First-principles data

Formula  Space group  Case  Method  Remark  Result
Zr2InGa2  P4/mbm  Ga-site Pb, 1 out of 12  r2SCAN+SOC  doubtful: it includes the strain energy of another functional's geometry  substitution energy 1.90 eV
Pb2ScBiO6  R-3  -  HSE06  -  mean electron effective mass 0.54 electron masses
CrPd2O6  C2/m  -  rVV10  without LO-TO splitting  highest zone-center phonon frequency 568 cm⁻¹
NbIr4Al5  P4/mmm  -  PBEsol  -  volume 14.0 Å³ per atom
NiBi2F8  C2/m  -  BEEF-vdW  not the ground state  largest spin moment on one atom 1.708 μB
(10-11)-oriented LaYO3 surface  P6/mmm  12.1 Å thick layer  PBEsol  -  ionization potential 3.98 eV
SrAg2GaS4  -  (100) film, about 10 Å thick (on the ordered crystal's own axes), with Te for the outermost S  HSE06  -  work function 6.02 eV
Y3Ag2In  P4/mmm  (101) surface, 13.7 Å film  HSE06  -  density of states within about 0.2 eV of the Fermi level 0.568 states/eV per atom
Zr2Ge  -  (100) thin film, ca. 8 Å thick, outermost germanium exchanged for antimony  PBEsol  -  mean distance to the nearest neighbour 2.810 Å; height between the outermost atoms 6.901 Å; distance from a replaced site to the nearest atom of the rest of the film 2.917 Å
(010)-oriented In3NP2 surface  Imm2  11.9 Å thick layer  r2SCAN+D3(BJ)-ATM  -  surface energy 0.85 J/m²
NbAu2  Cmcm  Au-site Cu, 1 out of 24  PET-OMAD-S (machine-learned potential)  -  substitution energy 0.43 eV
1T-TiTe2  P-3m1  Pt substituting for Ti, 1 in 9  rev-vdW-DF2  -  substitution energy 1.70 eV